{"compound": "hexagonal K2Pt3", "space_group": "P63/mmc, hexagonal", "method": "r2SCAN+rVV10", "atomic volume [A^3/atom]": 24}